r2SCAN run on Ca3NbN3 in Cmcm, neutral Nb vacancy, Nb-rich finished: unrelaxed formation energy = 8.73 eV, change of net moment = 1 μB
r2SCAN run on barium aluminum niobate in Fm3̄m, #225, V_O⁰ center, at the O-rich extreme finished: unrelaxed formation energy = 6.92 eV, change of net moment = 0.0 μB
r2SCAN run on zinc hexafluorosilicate in P3̄1c, #163, V_Zn⁰ center, at the Zn-rich extreme finished: unrelaxed formation energy = 10.45 eV, change of net moment = 2 μB
r2SCAN run on SrAl₂O(BO₃)₂ in R3̄c, #167, V_O⁰ center, Wyckoff 6a, (x, y, z) = (0, 0, 0.25), O-rich chemical potentials finished: unrelaxed formation energy = 6.58 eV, change of net moment = 0.0 μB
r2SCAN run on barium metavanadate in C222, #21, Vac_V⁰ center, 8l site at (0.18, 0.43, 0.26), under V-rich conditions finished: unrelaxed formation energy = 16.77 eV, change of net moment = 1 μB
r2SCAN run on BaAgZr₂F₁₁ in I4₁/a, #88, V_Ag⁰ center, at the Ag-rich extreme finished: unrelaxed formation energy = 1.35 eV
r2SCAN+rVV10 run on Na₄CP₂O₇·2H₂O in P4̄, #81, V_Na⁰ center, Na-rich environment, lattice site 4h, frac. coords 0.03 0.3 0.14 finished: unrelaxed formation energy = 4.86 eV, change of net moment = 1 μB
r2SCAN run on Tm₃PbC in Pm3̄m, #221, V_Tm⁰ center, at the Tm-rich extreme finished: unrelaxed formation energy = 2.40 eV
r2SCAN run on yttrium borate in Cmcm, #63, V_B⁰ center, Wyckoff position 4c at (0, 0.42, 0.25), B-rich limit finished: unrelaxed formation energy = 11.42 eV, change of net moment = 1 μB
r2SCAN run on AgZn2AlSe4 in I-42m, neutral Ag vacancy, Ag-rich finished: unrelaxed formation energy = 1.35 eV
r2SCAN run on BaCu₈P₄ in I4/m, #87, V_Ba⁰ center, at the Ba-rich extreme finished: unrelaxed formation energy = 4.02 eV, change of net moment = 0.0 μB
r2SCAN+rVV10 run on hexagonal barium zirconium selenide in P6₃/mmc, #194, V_Se⁰ center, at the Se-rich extreme (remark: Another defect let the crystal relax to a form that is 21 meV per atom lower, so the crystal is unstable at 0 K, and these numbers are for the undistorted form) finished: unrelaxed formation energy = 2.89 eV